OsLa3I3 in P2_1/m by DFT (PBE) → energy of formation -1.08 eV/atom
Ru2LuCaB4 in Pmn2_1 by DFT (r2SCAN) → energy of formation -0.51 eV/atom
NaMg4Ag5 in P4/m, no spin by DFT (r2SCAN) → energy of formation -0.14 eV/atom
CaCsAs in P4/nmm by r²SCAN+rVV10 → energy of formation -1.08 eV/atom
NaCs2Sb in Cmcm by DFT (PBE) → energy of formation -0.41 eV/atom
Cs2FeO(AsO4) in Ama2 by r²SCAN+U → energy of formation -1.83 eV/atom
FeCuF6 in P2_1/c by r²SCAN+U → energy of formation -2.15 eV/atom
Bi2Mn2Rb in I4/mmm by DFT (r2SCAN) → energy of formation -0.25 eV/atom
Ti2CrKO6 in P2/m by r²SCAN+U → energy of formation -2.85 eV/atom
YPt2Si in Pnma by DFT (r2SCAN) → energy of formation -1.24 eV/atom
PtK2As2 in Cmcm, spin-restricted by DFT (r2SCAN) → energy of formation -0.62 eV/atom
AlLaCO in P4/nmm by DFT (r2SCAN) → energy of formation -1.62 eV/atom
CrI2 in C2/m by r²SCAN+rVV10 → energy of formation -0.57 eV/atom; vs experimental value: formation enthalpy -158.2 kJ/mol (monoclinic, 298 K)
Mn4NaKAs4 in P4/mmm by DFT (r2SCAN) → energy of formation -0.59 eV/atom
MnRbF4 in P2 by DFT (PBE) → energy of formation -2.61 eV/atom
MnCu3O4 in P4_2/mmc by r²SCAN+U → energy of formation -1.07 eV/atom
La4Zr3O12 in P1 by DFT (PBE) → energy of formation -3.42 eV/atom
SnPt2Si in P2_1/c by DFT (r2SCAN) → energy of formation -0.61 eV/atom
BiAuCa2 in Cmcm by DFT (r2SCAN) → energy of formation -0.82 eV/atom
RuIO6 in R-3 by DFT (r2SCAN) → energy of formation -0.44 eV/atom
NaInTe2 in I4/mcm by r²SCANh → energy of formation -0.78 eV/atom
BePt2Zr3 in Fd-3m by DFT (r2SCAN) → energy of formation -0.77 eV/atom
Ga2ZnCo2 in C2/m by DFT (r2SCAN) → energy of formation -0.07 eV/atom
ZnInGaSe4 in I-4 by HSEsol → energy of formation -0.75 eV/atom